Relaxed structures from a DFT study of these cases:
- the reaction Al* + F* + iPrOH(g) → Al(OiPr)* + HF(g) at a top Al atom (originally bonded to 5 F) on α-AlF3(01-12) at its fivefold site
- the reaction Al(OiPr)* + 2 F* → Al vacancy + AlF2(OiPr)(g) at a top Al atom (originally bonded to 5 F) on α-AlF3(01-12) at its fivefold site
- the reaction Al* + 3 F* → Al vacancy + AlF3(g) at a top Al atom (originally bonded to 5 F) on α-AlF3(01-12) at its fivefold site
- the reaction Al* + 3 F* + iPrOH(g) → Al vacancy + AlF2(OiPr)(g) + HF(g) at a top Al atom (originally bonded to 5 F) on α-AlF3(01-12) at its fivefold site
- the vacancy left by removing a top Al atom (originally bonded to 5 F) and 3 F on α-AlF3(01-12) at its fivefold site
- the etch reaction AlF3(s) + iPrOH(g) → AlF2(OiPr)(g) + HF(g) of bulk AlF3 (R-3c)
- a top Al atom (originally bonded to 5 F) carrying 1 OiPr (the surface has 1 F fewer) on α-AlF3(01-12) at its fivefold site

They can include metastable forms and reference structures, such as a clean host or a free molecule. Learned potentials proposed many of the starting structures, and made any amorphous part.

A slab (Al48C3F143H7O), relaxed in r2SCAN+rVV10 with the first 56 atoms held:
202
Lattice="13.872 0 0 0.5614 13.8607 0 0 0 30" pbc="T T F"
F 6.68 0.451 6
F 13.616 0.451 6.001
F 3.353 3.916 6
F 10.285 3.914 6.001
F 6.958 7.379 6.001
F 13.898 7.383 6
F 3.633 10.847 6
F 10.57 10.849 6
F 1.965 0.369 7.363
F 8.901 0.369 7.363
F 3.991 1.794 7.396
F 10.927 1.794 7.397
F 5.574 3.834 7.363
F 12.509 3.834 7.362
F 0.663 5.26 7.395
F 7.6 5.259 7.396
F 2.246 7.3 7.363
F 9.181 7.299 7.362
F 4.272 8.725 7.396
F 11.207 8.725 7.395
F 5.854 10.765 7.363
F 12.791 10.765 7.363
F 0.944 12.19 7.396
F 7.88 12.19 7.396
Al 0.153 0.141 7.579
Al 7.089 0.141 7.579
Al 3.762 3.606 7.579
Al 10.697 3.606 7.58
Al 0.434 7.072 7.579
Al 7.37 7.071 7.579
Al 4.042 10.536 7.579
Al 10.978 10.537 7.579
Al 3.605 0.18 7.966
Al 10.541 0.18 7.967
Al 0.277 3.646 7.966
Al 7.214 3.645 7.967
Al 3.886 7.111 7.966
Al 10.822 7.111 7.965
Al 0.559 10.576 7.966
Al 7.494 10.576 7.966
F 6.93 1.913 8.076
F 13.866 1.913 8.076
F 2.002 3.298 8.083
F 8.938 3.297 8.086
F 3.603 5.378 8.076
F 10.539 5.378 8.075
F 5.611 6.763 8.085
F 12.546 6.763 8.082
F 7.211 8.843 8.075
F 14.147 8.843 8.077
F 2.283 10.227 8.084
F 9.219 10.228 8.083
F 3.883 12.308 8.076
F 10.819 12.308 8.077
F 5.891 13.693 8.084
F 12.827 13.693 8.084
F 4.142 3.337 9.416
F 11.064 3.349 9.445
F 0.81 6.805 9.424
F 7.749 6.804 9.424
F 4.421 10.269 9.424
F 11.359 10.268 9.423
F 1.093 13.732 9.422
F 8.029 13.729 9.42
F 3.292 0.602 9.615
F 10.231 0.607 9.617
F 6.906 4.078 9.612
F 13.832 4.073 9.611
F 3.577 7.536 9.616
F 10.519 7.519 9.623
F 7.181 10.997 9.615
F 14.121 11.001 9.616
F 5.456 0.593 10.878
F 12.395 0.599 10.88
F 0.672 2.013 10.868
F 7.599 2.013 10.865
F 2.131 4.064 10.852
F 9.069 4.066 10.913
F 4.279 5.483 10.879
F 11.215 5.475 10.904
F 5.742 7.531 10.882
F 12.674 7.519 10.903
F 0.951 8.947 10.876
F 7.886 8.943 10.88
F 2.414 10.993 10.882
F 9.349 10.987 10.873
F 4.558 12.411 10.885
F 11.495 12.413 10.879
Al 0.273 0.277 11.138
Al 7.211 0.274 11.134
Al 3.877 3.742 11.13
Al 0.558 7.206 11.14
Al 7.492 7.204 11.141
Al 4.165 10.671 11.141
Al 11.101 10.669 11.14
Al 10.821 3.743 11.187
Al 0.419 3.743 11.338
Al 7.347 3.743 11.338
Al 7.637 10.671 11.348
Al 3.743 0.28 11.351
Al 10.682 0.282 11.354
Al 4.03 7.21 11.353
Al 10.961 7.198 11.373
Al 0.699 10.675 11.352
F 3.491 2.043 11.61
F 10.43 2.042 11.633
F 5.591 3.418 11.594
F 12.546 3.412 11.614
F 7.096 5.507 11.613
F 14.05 5.506 11.615
F 2.277 6.887 11.612
F 9.204 6.884 11.619
F 3.778 8.973 11.618
F 10.714 8.965 11.615
F 5.883 10.349 11.611
F 12.819 10.351 11.612
F 7.388 12.434 11.611
F 14.321 12.44 11.615
F 2.551 13.816 11.611
F 9.489 13.816 11.61
F 6.905 0.731 12.869
F 13.844 0.747 12.876
F 3.56 4.207 12.864
F 10.543 4.213 12.94
F 7.197 7.671 12.883
F 14.135 7.686 12.871
F 3.866 11.134 12.88
F 10.794 11.151 12.866
F 7.71 3.448 13.045
F 0.851 3.457 13.043
F 4.126 0.01 13.072
F 11.073 0.018 13.075
F 4.431 6.938 13.072
F 11.317 6.87 13.103
F 1.092 10.407 13.071
F 8.028 10.394 13.066
F 12.701 4.1 14.332
F 11.486 9.052 14.259
F 2.118 0.63 14.441
F 9.051 0.627 14.436
F 4.265 2.14 14.415
F 5.712 4.1 14.365
F 0.978 5.616 14.367
F 7.851 5.595 14.395
F 2.427 7.573 14.411
F 4.566 9.072 14.431
F 6.02 11.032 14.421
F 12.955 11.003 14.445
F 1.214 12.542 14.409
F 8.167 12.524 14.403
Al 0.374 0.421 14.526
Al 7.31 0.398 14.516
F 11.198 2.148 14.466
Al 3.977 3.878 14.509
Al 7.596 7.334 14.531
Al 0.688 7.354 14.511
F 9.335 7.544 14.516
Al 4.279 10.81 14.527
Al 11.211 10.773 14.506
Al 10.937 3.915 14.633
Al 3.888 0.394 14.916
Al 10.818 0.392 14.917
Al 7.465 3.841 14.863
Al 0.562 3.878 14.857
Al 4.178 7.323 14.918
Al 11.128 7.305 14.941
Al 0.848 10.794 14.919
Al 7.788 10.781 14.907
F 9.23 3.524 15.019
F 5.684 0.065 15.086
F 12.624 0.098 15.11
F 7.149 2.042 15.109
F 0.25 2.075 15.124
F 2.356 3.555 15.09
F 3.864 5.52 15.127
F 5.972 7.014 15.115
F 12.953 7.029 15.094
F 0.566 8.994 15.135
F 7.457 8.987 15.126
F 2.651 10.489 15.095
F 9.586 10.458 15.088
F 11.085 12.436 15.103
F 4.144 12.455 15.136
O 10.834 5.526 15.457
F 0.279 4.32 16.445
F 11.001 8.055 16.44
F 3.619 0.818 16.501
F 10.521 0.754 16.517
F 7.133 4.229 16.454
F 3.876 7.726 16.502
F 0.579 11.216 16.504
F 7.509 11.202 16.492
H 12.094 3.446 16.608
C 10.956 5.288 16.942
H 10.343 3.181 17.016
C 11.222 3.811 17.166
H 11.826 5.867 17.251
H 8.843 5.148 17.355
H 9.524 6.8 17.496
C 9.706 5.74 17.656
H 11.525 3.652 18.202
H 9.85 5.596 18.73

A slab (Al48C3F143H7O), relaxed in r2SCAN+rVV10 with the first 56 atoms held:
202
Lattice="13.872 0 0 0.5614 13.8607 0 0 0 30" pbc="T T F"
F 6.68 0.451 6
F 13.616 0.451 6.001
F 3.353 3.916 6
F 10.285 3.914 6.001
F 6.958 7.379 6.001
F 13.898 7.383 6
F 3.633 10.847 6
F 10.57 10.849 6
F 1.965 0.369 7.363
F 8.901 0.369 7.363
F 3.991 1.794 7.396
F 10.927 1.794 7.397
F 5.574 3.834 7.363
F 12.509 3.834 7.362
F 0.663 5.26 7.395
F 7.6 5.259 7.396
F 2.246 7.3 7.363
F 9.181 7.299 7.362
F 4.272 8.725 7.396
F 11.207 8.725 7.395
F 5.854 10.765 7.363
F 12.791 10.765 7.363
F 0.944 12.19 7.396
F 7.88 12.19 7.396
Al 0.153 0.141 7.579
Al 7.089 0.141 7.579
Al 3.762 3.606 7.579
Al 10.697 3.606 7.58
Al 0.434 7.072 7.579
Al 7.37 7.071 7.579
Al 4.042 10.536 7.579
Al 10.978 10.537 7.579
Al 3.605 0.18 7.966
Al 10.541 0.18 7.967
Al 0.277 3.646 7.966
Al 7.214 3.645 7.967
Al 3.886 7.111 7.966
Al 10.822 7.111 7.965
Al 0.559 10.576 7.966
Al 7.494 10.576 7.966
F 6.93 1.913 8.076
F 13.866 1.913 8.076
F 2.002 3.298 8.083
F 8.938 3.297 8.086
F 3.603 5.378 8.076
F 10.539 5.378 8.075
F 5.611 6.763 8.085
F 12.546 6.763 8.082
F 7.211 8.843 8.075
F 14.147 8.843 8.077
F 2.283 10.227 8.084
F 9.219 10.228 8.083
F 3.883 12.308 8.076
F 10.819 12.308 8.077
F 5.891 13.693 8.084
F 12.827 13.693 8.084
F 4.142 3.339 9.423
F 11.067 3.354 9.446
F 0.815 6.802 9.42
F 7.748 6.804 9.424
F 4.422 10.27 9.422
F 11.359 10.268 9.416
F 1.094 13.732 9.422
F 8.028 13.739 9.425
F 3.297 0.602 9.617
F 10.226 0.599 9.614
F 6.917 4.064 9.623
F 13.832 4.068 9.615
F 3.572 7.534 9.615
F 10.506 7.519 9.615
F 7.178 11.004 9.613
F 14.117 11.002 9.614
F 5.461 0.601 10.884
F 12.393 0.588 10.884
F 0.666 2.013 10.875
F 7.613 2.018 10.899
F 2.126 4.055 10.871
F 9.071 4.069 10.9
F 4.276 5.48 10.881
F 11.206 5.475 10.947
F 5.736 7.525 10.874
F 12.675 7.527 10.859
F 0.948 8.945 10.877
F 7.882 8.951 10.871
F 2.411 10.993 10.872
F 9.344 11.001 10.869
F 4.56 12.412 10.885
F 11.496 12.407 10.873
Al 0.276 0.275 11.136
Al 7.211 0.278 11.144
Al 3.883 3.741 11.139
Al 0.552 7.205 11.135
Al 7.489 7.209 11.139
Al 4.162 10.672 11.138
Al 11.097 10.673 11.129
Al 10.813 3.732 11.189
Al 10.677 0.271 11.346
Al 0.412 3.742 11.35
Al 10.961 7.217 11.347
Al 0.698 10.674 11.346
Al 7.631 10.678 11.346
Al 3.749 0.28 11.354
Al 7.364 3.747 11.374
Al 4.024 7.209 11.351
F 3.499 2.042 11.616
F 10.426 2.022 11.614
F 5.607 3.421 11.612
F 12.535 3.413 11.622
F 7.106 5.511 11.627
F 14.039 5.507 11.612
F 2.27 6.887 11.61
F 9.205 6.899 11.618
F 3.775 8.973 11.613
F 10.703 8.982 11.591
F 5.878 10.351 11.61
F 12.815 10.35 11.606
F 7.378 12.441 11.614
F 14.324 12.437 11.615
F 2.556 13.816 11.611
F 9.486 13.804 11.612
F 6.915 0.748 12.884
F 13.849 0.746 12.87
F 10.487 4.112 12.948
F 3.548 4.204 12.865
F 7.17 7.695 12.867
F 14.12 7.672 12.873
F 3.851 11.137 12.875
F 10.788 11.127 12.866
F 4.144 0.013 13.075
F 0.792 3.466 13.071
F 7.816 3.48 13.096
F 4.408 6.937 13.071
F 11.382 7.016 13.052
F 1.097 10.398 13.061
F 8.019 10.403 13.064
F 11.604 13.842 13.069
F 5.734 4.097 14.25
F 2.133 0.638 14.411
F 4.275 2.142 14.448
F 11.167 2.093 14.426
F 0.904 5.601 14.41
F 7.9 5.648 14.418
F 2.396 7.534 14.439
F 9.334 7.641 14.378
F 4.535 9.072 14.409
F 6.003 11.027 14.419
F 12.951 11.042 14.381
F 1.251 12.533 14.396
F 8.147 12.547 14.38
Al 0.395 0.408 14.512
Al 7.299 0.426 14.538
F 9.045 0.63 14.526
Al 4.007 3.885 14.504
F 12.638 4.053 14.458
Al 0.65 7.342 14.523
Al 7.598 7.376 14.511
F 11.506 9.09 14.46
Al 4.26 10.808 14.523
Al 11.206 10.814 14.512
Al 10.867 3.847 14.648
Al 3.886 0.395 14.923
Al 10.837 0.367 14.904
Al 0.543 3.852 14.909
Al 7.497 3.89 14.925
Al 4.172 7.321 14.917
Al 11.092 7.35 14.886
Al 0.837 10.795 14.896
Al 7.773 10.809 14.901
F 10.773 5.596 14.977
F 5.681 0.075 15.115
F 12.641 0.06 15.056
F 0.261 2.044 15.144
F 7.125 2.075 15.127
F 2.361 3.575 15.073
F 3.897 5.517 15.141
F 5.973 7.046 15.087
F 12.899 7.041 15.115
F 0.535 8.996 15.117
F 7.458 9.015 15.141
F 2.635 10.485 15.101
F 9.572 10.491 15.079
F 11.073 12.44 15.123
F 4.134 12.453 15.128
O 9.27 3.598 15.472
F 6.863 4.406 16.394
F 10.661 0.666 16.537
F 3.586 0.79 16.51
F 0.282 4.265 16.504
F 3.885 7.745 16.499
F 10.774 7.677 16.491
F 0.525 11.22 16.473
F 7.498 11.258 16.48
H 11.626 4.447 16.708
H 11.398 2.656 16.921
C 9.529 3.766 16.954
C 11.029 3.653 17.173
H 9.187 4.775 17.19
H 9.127 1.736 17.539
H 7.707 2.826 17.639
C 8.78 2.74 17.771
H 11.249 3.787 18.232
H 8.996 2.934 18.823

A slab (Al48C3F143H7O), relaxed in r2SCAN+rVV10 with the first 56 atoms held:
202
Lattice="13.872 0 0 0.5614 13.8607 0 0 0 30" pbc="T T F"
F 6.68 0.451 6
F 13.616 0.451 6.001
F 3.353 3.916 6
F 10.285 3.914 6.001
F 6.958 7.379 6.001
F 13.898 7.383 6
F 3.633 10.847 6
F 10.57 10.849 6
F 1.965 0.369 7.363
F 8.901 0.369 7.363
F 3.991 1.794 7.396
F 10.927 1.794 7.397
F 5.574 3.834 7.363
F 12.509 3.834 7.362
F 0.663 5.26 7.395
F 7.6 5.259 7.396
F 2.246 7.3 7.363
F 9.181 7.299 7.362
F 4.272 8.725 7.396
F 11.207 8.725 7.395
F 5.854 10.765 7.363
F 12.791 10.765 7.363
F 0.944 12.19 7.396
F 7.88 12.19 7.396
Al 0.153 0.141 7.579
Al 7.089 0.141 7.579
Al 3.762 3.606 7.579
Al 10.697 3.606 7.58
Al 0.434 7.072 7.579
Al 7.37 7.071 7.579
Al 4.042 10.536 7.579
Al 10.978 10.537 7.579
Al 3.605 0.18 7.966
Al 10.541 0.18 7.967
Al 0.277 3.646 7.966
Al 7.214 3.645 7.967
Al 3.886 7.111 7.966
Al 10.822 7.111 7.965
Al 0.559 10.576 7.966
Al 7.494 10.576 7.966
F 6.93 1.913 8.076
F 13.866 1.913 8.076
F 2.002 3.298 8.083
F 8.938 3.297 8.086
F 3.603 5.378 8.076
F 10.539 5.378 8.075
F 5.611 6.763 8.085
F 12.546 6.763 8.082
F 7.211 8.843 8.075
F 14.147 8.843 8.077
F 2.283 10.227 8.084
F 9.219 10.228 8.083
F 3.883 12.308 8.076
F 10.819 12.308 8.077
F 5.891 13.693 8.084
F 12.827 13.693 8.084
F 4.14 3.335 9.416
F 11.068 3.347 9.438
F 0.809 6.806 9.425
F 7.749 6.804 9.425
F 4.421 10.267 9.424
F 11.359 10.273 9.425
F 1.092 13.734 9.423
F 8.031 13.728 9.42
F 3.293 0.601 9.615
F 10.233 0.609 9.618
F 6.901 4.079 9.61
F 13.829 4.072 9.612
F 3.578 7.534 9.617
F 10.521 7.522 9.623
F 7.183 10.995 9.615
F 14.123 10.997 9.617
F 5.457 0.59 10.877
F 12.395 0.604 10.882
F 0.668 2.014 10.876
F 7.599 2.011 10.861
F 2.127 4.06 10.857
F 9.067 4.069 10.897
F 4.278 5.479 10.876
F 11.216 5.479 10.892
F 5.743 7.528 10.883
F 12.675 7.522 10.909
F 0.952 8.945 10.882
F 7.888 8.941 10.882
F 2.414 10.989 10.887
F 9.35 10.989 10.875
F 4.558 12.408 10.883
F 11.498 12.42 10.887
Al 0.273 0.276 11.139
Al 7.212 0.272 11.133
Al 3.876 3.739 11.129
Al 0.559 7.206 11.143
Al 7.493 7.202 11.144
Al 4.167 10.667 11.141
Al 11.102 10.673 11.143
Al 10.818 3.749 11.169
Al 0.414 3.744 11.341
Al 7.347 3.741 11.332
Al 7.639 10.669 11.349
Al 3.744 0.276 11.35
Al 10.682 0.29 11.359
Al 4.031 7.206 11.352
Al 10.962 7.201 11.375
Al 0.699 10.674 11.356
F 3.492 2.04 11.61
F 10.425 2.053 11.628
F 5.591 3.415 11.591
F 12.538 3.42 11.617
F 7.097 5.504 11.612
F 14.047 5.507 11.615
F 2.279 6.883 11.612
F 9.207 6.882 11.619
F 3.781 8.968 11.619
F 10.713 8.967 11.614
F 5.885 10.346 11.61
F 12.819 10.351 11.613
F 7.39 12.432 11.611
F 14.32 12.438 11.614
F 2.552 13.814 11.61
F 9.491 13.819 11.612
F 6.907 0.726 12.867
F 13.844 0.738 12.877
F 3.553 4.201 12.86
F 10.53 4.232 12.922
F 7.198 7.668 12.886
F 14.139 7.677 12.878
F 3.87 11.128 12.878
F 10.8 11.164 12.867
F 7.727 3.44 13.036
F 4.128 0.007 13.071
F 11.074 0.061 13.086
F 0.817 3.47 13.053
F 4.434 6.927 13.07
F 11.319 6.855 13.105
F 1.085 10.404 13.077
F 8.033 10.391 13.067
F 11.488 9.058 14.211
F 5.71 4.097 14.32
F 2.119 0.624 14.436
F 9.053 0.636 14.444
F 4.273 2.131 14.425
F 12.679 4.138 14.399
F 0.968 5.61 14.408
F 7.846 5.587 14.378
F 2.429 7.561 14.404
F 4.572 9.061 14.421
F 6.026 11.022 14.423
F 1.212 12.536 14.412
F 8.174 12.52 14.401
Al 0.374 0.413 14.527
Al 7.313 0.391 14.515
F 11.197 2.2 14.534
Al 3.978 3.869 14.503
Al 7.602 7.33 14.535
Al 0.689 7.35 14.521
F 9.341 7.549 14.499
Al 4.285 10.799 14.525
Al 11.215 10.777 14.508
F 12.959 10.997 14.48
Al 10.909 3.969 14.606
Al 7.451 3.83 14.846
Al 3.888 0.382 14.917
Al 10.818 0.411 14.938
Al 0.557 3.862 14.878
Al 4.181 7.313 14.913
Al 11.13 7.326 14.943
Al 0.858 10.789 14.931
Al 7.794 10.777 14.909
F 9.226 3.541 15.035
F 5.687 0.055 15.086
F 12.62 0.101 15.111
F 7.144 2.038 15.092
F 0.244 2.066 15.109
F 2.357 3.54 15.07
F 3.87 5.509 15.128
F 5.977 7.008 15.118
F 12.943 7.035 15.093
F 0.574 8.987 15.149
F 7.464 8.983 15.131
F 2.659 10.475 15.089
F 9.592 10.457 15.09
F 4.146 12.443 15.128
F 11.085 12.446 15.098
O 10.792 5.549 15.491
F 7.079 4.199 16.432
F 11.011 8.152 16.404
F 3.608 0.788 16.504
F 10.516 0.767 16.536
F 0.333 4.251 16.483
F 3.878 7.723 16.496
F 0.62 11.222 16.518
F 7.515 11.2 16.492
H 8.383 5.835 16.788
H 10.247 4.226 17.003
C 10.479 5.298 16.96
C 9.253 6.066 17.401
H 9.457 7.134 17.443
H 12.571 5.046 17.457
C 11.69 5.57 17.818
H 11.893 6.638 17.878
H 8.99 5.731 18.406
H 11.471 5.207 18.825

A slab (Al48C3F143H7O), relaxed in r2SCAN+rVV10 with the first 56 atoms held:
202
Lattice="13.872 0 0 0.5614 13.8607 0 0 0 30" pbc="T T F"
F 6.68 0.451 6
F 13.616 0.451 6.001
F 3.353 3.916 6
F 10.285 3.914 6.001
F 6.958 7.379 6.001
F 13.898 7.383 6
F 3.633 10.847 6
F 10.57 10.849 6
F 1.965 0.369 7.363
F 8.901 0.369 7.363
F 3.991 1.794 7.396
F 10.927 1.794 7.397
F 5.574 3.834 7.363
F 12.509 3.834 7.362
F 0.663 5.26 7.395
F 7.6 5.259 7.396
F 2.246 7.3 7.363
F 9.181 7.299 7.362
F 4.272 8.725 7.396
F 11.207 8.725 7.395
F 5.854 10.765 7.363
F 12.791 10.765 7.363
F 0.944 12.19 7.396
F 7.88 12.19 7.396
Al 0.153 0.141 7.579
Al 7.089 0.141 7.579
Al 3.762 3.606 7.579
Al 10.697 3.606 7.58
Al 0.434 7.072 7.579
Al 7.37 7.071 7.579
Al 4.042 10.536 7.579
Al 10.978 10.537 7.579
Al 3.605 0.18 7.966
Al 10.541 0.18 7.967
Al 0.277 3.646 7.966
Al 7.214 3.645 7.967
Al 3.886 7.111 7.966
Al 10.822 7.111 7.965
Al 0.559 10.576 7.966
Al 7.494 10.576 7.966
F 6.93 1.913 8.076
F 13.866 1.913 8.076
F 2.002 3.298 8.083
F 8.938 3.297 8.086
F 3.603 5.378 8.076
F 10.539 5.378 8.075
F 5.611 6.763 8.085
F 12.546 6.763 8.082
F 7.211 8.843 8.075
F 14.147 8.843 8.077
F 2.283 10.227 8.084
F 9.219 10.228 8.083
F 3.883 12.308 8.076
F 10.819 12.308 8.077
F 5.891 13.693 8.084
F 12.827 13.693 8.084
F 4.146 3.342 9.431
F 11.046 3.361 9.44
F 0.813 6.809 9.425
F 7.745 6.811 9.427
F 4.419 10.27 9.426
F 11.356 10.27 9.42
F 1.105 13.716 9.411
F 8.027 13.739 9.427
F 3.299 0.602 9.619
F 10.221 0.6 9.611
F 6.908 4.062 9.624
F 13.853 4.089 9.599
F 3.572 7.531 9.617
F 10.513 7.523 9.618
F 7.179 11 9.617
F 14.118 10.984 9.62
F 0.702 1.999 10.842
F 5.462 0.599 10.889
F 12.403 0.585 10.851
F 7.609 2.02 10.902
F 2.144 4.06 10.866
F 9.06 4.071 10.915
F 4.278 5.48 10.902
F 11.219 5.48 10.935
F 5.732 7.532 10.877
F 12.677 7.525 10.888
F 0.937 8.931 10.92
F 7.878 8.953 10.894
F 2.406 10.98 10.884
F 9.341 11.003 10.876
F 4.557 12.411 10.887
F 11.497 12.409 10.865
Al 0.28 0.269 11.117
Al 7.217 0.282 11.145
Al 0.549 7.187 11.147
Al 7.485 7.21 11.145
Al 4.161 10.672 11.141
Al 11.093 10.678 11.136
Al 3.887 3.74 11.156
Al 10.814 3.736 11.2
Al 10.686 0.278 11.336
Al 0.422 3.725 11.313
Al 3.75 0.281 11.358
Al 7.356 3.751 11.374
Al 4.023 7.21 11.353
Al 10.956 7.213 11.357
Al 0.69 10.667 11.356
Al 7.632 10.683 11.355
F 12.553 3.34 11.514
F 3.497 2.041 11.625
F 10.419 2.019 11.607
F 5.6 3.423 11.628
F 7.093 5.516 11.621
F 14.057 5.485 11.599
F 2.271 6.884 11.615
F 9.198 6.898 11.618
F 3.776 8.973 11.62
F 10.701 8.987 11.597
F 5.877 10.356 11.619
F 12.808 10.357 11.619
F 7.379 12.444 11.621
F 14.326 12.433 11.612
F 2.556 13.809 11.614
F 9.492 13.802 11.612
F 13.843 0.75 12.847
F 6.911 0.755 12.885
F 10.509 4.139 12.925
F 3.578 4.202 12.91
F 14.11 7.583 12.915
F 7.15 7.678 12.881
F 3.847 11.144 12.877
F 10.786 11.164 12.875
F 0.898 3.453 13.02
F 11.671 13.848 13.046
F 4.139 0.012 13.083
F 7.711 3.492 13.111
F 4.402 6.94 13.079
F 11.352 7.023 13.071
F 1.071 10.375 13.077
F 8.03 10.421 13.079
F 12.737 4.41 13.719
F 11.349 2.152 14.296
F 1.214 12.516 14.341
F 2.121 0.575 14.44
F 9.092 0.649 14.371
F 7.851 5.627 14.444
F 2.356 7.503 14.397
F 9.298 7.611 14.381
F 4.518 9.072 14.41
F 11.442 9.131 14.43
F 6.006 11.02 14.397
F 12.941 11.039 14.441
F 8.148 12.565 14.437
Al 0.387 0.386 14.481
Al 7.343 0.444 14.527
F 4.136 2.148 14.453
Al 7.565 7.36 14.529
Al 4.265 10.812 14.52
Al 11.188 10.869 14.53
Al 3.91 3.884 14.583
Al 11.186 3.934 14.624
F 5.688 4.031 14.596
Al 0.614 7.362 14.583
Al 0.271 3.854 14.733
F 0.819 5.605 14.819
Al 3.887 0.389 14.935
Al 10.862 0.47 14.852
Al 4.135 7.329 14.908
Al 11.046 7.385 14.901
Al 0.838 10.805 14.908
Al 7.763 10.809 14.918
Al 7.603 3.863 14.956
F 12.657 0.087 15.104
F 5.695 0.158 15.1
F 0.29 2.054 15.052
F 9.431 3.578 15.094
F 10.801 5.618 15.053
F 5.935 7.045 15.118
F 7.45 9.009 15.141
F 2.638 10.505 15.096
F 9.563 10.551 15.123
F 4.172 12.449 15.149
F 11.093 12.517 15.131
F 7.275 2.064 15.183
F 2.207 3.648 15.158
F 3.823 5.541 15.158
F 12.85 7.137 15.152
F 0.557 9.012 15.17
O 12.654 3.876 15.882
F 10.585 0.932 16.432
F 3.581 0.781 16.525
F 3.8 7.763 16.481
F 10.723 7.784 16.49
F 7.44 11.225 16.496
F 0.579 11.269 16.485
F 7.367 4.276 16.55
H 12.555 2.33 17.251
C 12.616 3.423 17.266
H 0.908 3.45 17.442
H 10.469 3.622 17.434
C 13.897 3.87 17.936
C 11.375 3.986 17.922
H 13.968 4.961 17.935
H 11.383 5.078 17.894
H 13.928 3.53 18.971
H 11.326 3.664 18.962
